Calculated properties

Al3NiCoIr [Amm2, no. 38] | SevenNet-l3i5 (machine-learned potential) | Hill shear modulus: 58.04 GPa | Young's modulus (Voigt–Reuss–Hill average): 158.1 GPa | ν_VRH: 0.362 | polycrystalline longitudinal sound velocity: 5.586 km/s | S-wave velocity of the polycrystalline material: 2.600 km/s | Debye temperature from elastic constants: 374.6 K
Ru3Mo2W [P-6m2, no. 187] | PET-OMat-S (machine-learned potential) | Hill shear modulus: 86.59 GPa | Young's modulus (Voigt–Reuss–Hill average): 233.8 GPa | elastic modulus C11: 358.9 GPa | elastic modulus C12: 218.4 GPa | elastic modulus C13: 193.4 GPa | elastic modulus C33: 411.6 GPa
Co2MgAsP [Fmm2, no. 42] | MACE-MPA-0 (machine-learned potential) | Hill shear modulus: 25.43 GPa | Young's modulus (Voigt–Reuss–Hill average): 71.31 GPa | mixing enthalpy with respect to I4/mmm MgCo2P2 and I4/mmm MgCo2As2: 10.82 meV per atom | ν_VRH: 0.402 | polycrystalline longitudinal sound velocity: 5.125 km/s | S-wave velocity of the polycrystalline material: 2.073 km/s
Sc2SeS [R3m] | PET-OMat-S (machine-learned potential) | Hill shear modulus: 53.65 GPa | Young's modulus (Voigt–Reuss–Hill average): 133.9 GPa | elastic modulus C11: 146.5 GPa | elastic modulus C12: 48.00 GPa | elastic modulus C13: 60.24 GPa | elastic modulus C33: 169.7 GPa
ordered Hf0.5Zr0.5S3 [Pm, no. 6] | PET-MAD-S 1.6+D3(BJ) (machine-learned potential) | Hill shear modulus: 26.46 GPa | Young's modulus (Voigt–Reuss–Hill average): 64.71 GPa | mixing enthalpy with respect to P21/m HfS3 and P21/m ZrS3: 0.361 meV per atom | ν_VRH: 0.223
ordered Ti4InN2Se0.5S0.5 [Imm2, no. 44] | PET-OMAD-S (machine-learned potential) | Hill shear modulus: 89.59 GPa | Young's modulus (Voigt–Reuss–Hill average): 223.4 GPa | maximum phonon frequency at Γ (simulation cell): 586.8 cm-1 | mixing enthalpy with respect to P-6m2 Ti4InN2S and P-6m2 Ti4InN2Se: 4.391 meV per atom | ν_VRH: 0.247 | polycrystalline longitudinal sound velocity: 6.589 km/s
Al5FeMn4 [P4/mmm, no. 123] | MACE-MPA-0 (machine-learned potential) | Hill shear modulus: 73.40 GPa | Young's modulus (Voigt–Reuss–Hill average): 186.7 GPa | elastic modulus C11: 230.6 GPa | elastic modulus C12: 72.44 GPa | elastic modulus C13: 118.1 GPa | elastic modulus C33: 154.1 GPa
AgPdSrBa [C2, no. 5] | PET-OMat-S (machine-learned potential) | Hill shear modulus: 13.77 GPa | Young's modulus (Voigt–Reuss–Hill average): 35.29 GPa | ν_VRH: 0.281 | polycrystalline longitudinal sound velocity: 2.822 km/s | S-wave velocity of the polycrystalline material: 1.557 km/s | Debye temperature from elastic constants: 162.6 K
Sc2YLaO6 [Pmn21, no. 31] | GGA-PBEsol | Hill shear modulus: 83.12 GPa | Young's modulus (Voigt–Reuss–Hill average): 214.6 GPa | ν_VRH: 0.291 | polycrystalline longitudinal sound velocity: 7.184 km/s | S-wave velocity of the polycrystalline material: 3.901 km/s
ScIn2Ga4AlAs8 [Pm] | PET-OMat-S (machine-learned potential) | Hill shear modulus: 25.34 GPa | Young's modulus (Voigt–Reuss–Hill average): 65.84 GPa | maximum phonon frequency at Γ (simulation cell): 342.7 cm-1 | mixing enthalpy with respect to Pm In3Ga4AlAs8 and Pm Sc3Ga4AlAs8: 3.171 meV per atom | ν_VRH: 0.299 | polycrystalline longitudinal sound velocity: 4.322 km/s
InPt2Sc2 [P4/mbm, no. 127] | GGA-PBEsol | Hill shear modulus: 44.33 GPa | Young's modulus (Voigt–Reuss–Hill average): 119.2 GPa | elastic modulus C11: 184.8 GPa | elastic modulus C12: 111.2 GPa | elastic modulus C13: 102.9 GPa | elastic modulus C33: 154.8 GPa
ordered Ga0.5Al0.5BN2 [P3m1, no. 156] | GGA-PBEsol | Hill shear modulus: 141.3 GPa | Young's modulus (Voigt–Reuss–Hill average): 357.1 GPa | elastic modulus C11: 427.6 GPa | elastic modulus C12: 170.9 GPa
Ru5Zr4Sc [P4/mmm, no. 123] | PET-MAD-S 1.6 (machine-learned potential) | Hill shear modulus: 66.67 GPa | Young's modulus (Voigt–Reuss–Hill average): 172.4 GPa | elastic modulus C11: 313.0 GPa | elastic modulus C12: 57.07 GPa | elastic modulus C13: 50.69 GPa | elastic modulus C33: 309.2 GPa
Ag3Ni5 [Cmmm, no. 65] | EAM (force field) | Hill shear modulus: 30.25 GPa | Young's modulus (Voigt–Reuss–Hill average): 83.81 GPa | ν_VRH: 0.386 | polycrystalline longitudinal sound velocity: 4.178 km/s | S-wave velocity of the polycrystalline material: 1.804 km/s | Debye temperature from elastic constants: 253.1 K
BiSrLi [P4/nmm, no. 129] | AM05 | Hill shear modulus: 22.12 GPa | Young's modulus (Voigt–Reuss–Hill average): 53.34 GPa | elastic modulus C11: 67.86 GPa | elastic modulus C12: 11.57 GPa | elastic modulus C13: 19.20 GPa | elastic modulus C33: 40.63 GPa
Co4NiAg3 [Cmmm] | EAM (force field) | Hill shear modulus: 46.15 GPa | Young's modulus (Voigt–Reuss–Hill average): 125.6 GPa | maximum phonon frequency at Γ (simulation cell): 246.3 cm-1 | ν_VRH: 0.361 | polycrystalline longitudinal sound velocity: 4.744 km/s | S-wave velocity of the polycrystalline material: 2.215 km/s
Te4As3PS2 [Cm] | PET-OMAD-S+D3(BJ) (machine-learned potential) | Hill shear modulus: 25.61 GPa | Young's modulus (Voigt–Reuss–Hill average): 66.16 GPa | maximum phonon frequency at Γ (simulation cell): 273.9 cm-1 | mixing enthalpy with respect to R-3m Te2As2S and R-3m Te2P2S: 7.026 meV per atom | ν_VRH: 0.291
Cu3Co3Ti2 [Fmmm, no. 69] | MACE-MPA-0 (machine-learned potential) | Hill shear modulus: 77.74 GPa | Young's modulus (Voigt–Reuss–Hill average): 203.1 GPa | maximum phonon frequency at Γ (simulation cell): 295.1 cm-1 | ν_VRH: 0.306 | polycrystalline longitudinal sound velocity: 5.917 km/s | S-wave velocity of the polycrystalline material: 3.128 km/s
L12 Mg3In [Pm-3m] | PET-OMAD-S (machine-learned potential) | Hill shear modulus: 17.82 GPa | Young's modulus (Voigt–Reuss–Hill average): 46.24 GPa | elastic modulus C11: 60.52 GPa | elastic modulus C12: 26.87 GPa | elastic modulus C44: 18.51 GPa | ν_VRH: 0.298
Fe2PtNi2 [P4mm] | MACE-MPA-0 (machine-learned potential) | Hill shear modulus: 73.90 GPa | Young's modulus (Voigt–Reuss–Hill average): 196.2 GPa | elastic modulus C11: 316.5 GPa | elastic modulus C12: 78.26 GPa | elastic modulus C13: 164.1 GPa | elastic modulus C33: 262.5 GPa
Rb5KBr6 [Cm, no. 8] | r²SCAN | Hill shear modulus: 6.67 GPa | Young's modulus (Voigt–Reuss–Hill average): 17.27 GPa | mixing enthalpy with respect to R3m RbBr and R3m KBr: 0.679 meV per atom | ν_VRH: 0.294 | polycrystalline longitudinal sound velocity: 2.666 km/s | S-wave velocity of the polycrystalline material: 1.439 km/s
Si6CSn5 [C2, no. 5] | SevenNet-0 (machine-learned potential) | Hill shear modulus: 21.98 GPa | Young's modulus (Voigt–Reuss–Hill average): 59.05 GPa | maximum phonon frequency at Γ (simulation cell): 544.2 cm-1 | ν_VRH: 0.344 | polycrystalline longitudinal sound velocity: 4.504 km/s | S-wave velocity of the polycrystalline material: 2.199 km/s
ordered MnGaAl0.5In0.5 [Amm2, no. 38] | r²SCAN (remark: doubtful) | Hill shear modulus: 44.03 GPa | Young's modulus (Voigt–Reuss–Hill average): 105.5 GPa | mixing enthalpy with respect to Amm2 MnGaAl and Amm2 MnGaIn: 30.26 meV per atom | ν_VRH: 0.198 | polycrystalline longitudinal sound velocity: 4.369 km/s | S-wave velocity of the polycrystalline material: 2.682 km/s
Ga2Al2B2AsP5 [C2] | PET-OMAD-S (machine-learned potential) | Hill shear modulus: 53.82 GPa | Young's modulus (Voigt–Reuss–Hill average): 136.6 GPa | maximum phonon frequency at Γ (simulation cell): 637.0 cm-1 | mixing enthalpy with respect to Imm2 GaAlBP3 and Imm2 GaAlBAs3: 7.778 meV per atom | ν_VRH: 0.269 | hardness (Vickers, empirical estimate): 8.127 GPa
Ni3Pt2Fe3Mn2 [P4mm, no. 99] | MACE-MPA-0 (machine-learned potential) (remark: not the ground state) | Hill shear modulus: 68.64 GPa | Young's modulus (Voigt–Reuss–Hill average): 181.4 GPa | elastic modulus C11: 254.5 GPa | elastic modulus C12: 77.43 GPa | elastic modulus C13: 163.8 GPa | elastic modulus C33: 229.6 GPa
ordered PbSi0.5Ge0.5O3 [Fm-3m, no. 225] | MACE-MPA-0 (machine-learned potential) | Hill shear modulus: 79.40 GPa | Young's modulus (Voigt–Reuss–Hill average): 205.7 GPa | maximum phonon frequency at Γ (simulation cell): 672.2 cm-1 | mixing enthalpy with respect to Pm-3m PbSiO3 and Pm-3m PbGeO3: -5.454 meV per atom | ν_VRH: 0.295 | polycrystalline longitudinal sound velocity: 5.543 km/s
NiPtBa2 [R3m, no. 160] | MACE-MPA-0 (machine-learned potential) | Hill shear modulus: 7.81 GPa | Young's modulus (Voigt–Reuss–Hill average): 20.30 GPa | elastic modulus C11: 44.19 GPa | elastic modulus C12: 18.78 GPa | elastic modulus C13: 3.86 GPa | elastic modulus C33: 23.94 GPa
Mn4FeNi5 [C2/m] | MACE-MPA-0 (machine-learned potential) | Hill shear modulus: 44.26 GPa | Young's modulus (Voigt–Reuss–Hill average): 121.1 GPa | ν_VRH: 0.368 | polycrystalline longitudinal sound velocity: 5.295 km/s | S-wave velocity of the polycrystalline material: 2.418 km/s | Debye temperature from elastic constants: 349.8 K
CrHf2Si2 [P4/mbm, no. 127] | SevenNet-0 (machine-learned potential) (remark: doubtful: the cell is unstable against strain in DFT) | Hill shear modulus: 55.47 GPa | Young's modulus (Voigt–Reuss–Hill average): 148.9 GPa | elastic modulus C11: 210.9 GPa | elastic modulus C12: 122.9 GPa | elastic modulus C13: 133.5 GPa | elastic modulus C33: 213.5 GPa
Al3RaBa2Si3H3 [R3, no. 146] | PET-MAD-S 1.6 (machine-learned potential) | Hill shear modulus: 33.81 GPa | Young's modulus (Voigt–Reuss–Hill average): 82.50 GPa | maximum phonon frequency at Γ (simulation cell): 1295 cm-1 | mixing enthalpy with respect to P3m1 RaAlSiH and P3m1 BaAlSiH: -5.974 meV per atom | ν_VRH: 0.220 | polycrystalline longitudinal sound velocity: 4.717 km/s
Cd2BaCs2S4 [C2/m, no. 12] | GGA-PBEsol | Hill shear modulus: 13.13 GPa | Young's modulus (Voigt–Reuss–Hill average): 33.02 GPa | ν_VRH: 0.257 | polycrystalline longitudinal sound velocity: 2.991 km/s | S-wave velocity of the polycrystalline material: 1.710 km/s | Debye temperature from elastic constants: 179.9 K
ZnTi4Ge7 [I-4m2, no. 119] | PET-OMat-S (machine-learned potential) | Hill shear modulus: 64.28 GPa | Young's modulus (Voigt–Reuss–Hill average): 159.9 GPa | elastic modulus C11: 179.4 GPa | elastic modulus C12: 93.83 GPa | elastic modulus C13: 61.50 GPa | elastic modulus C33: 153.5 GPa